Simulation summary

## tetragonal Rh₈Cu(1 1 0) surface [I4/mmm, no. 139], 16.9 Å slab
r2SCAN+SOC results
remark: doubtful: it includes the strain energy of another functional's geometry
surface energy per unit area: 2.52 J m⁻²

## rhombohedral CaCuZnAl(11-20) surface [R3m, no. 160], 6.4 Å slab
PET-OMAD-S (machine-learned potential) results
surface energy per unit area: 1.06 J m⁻²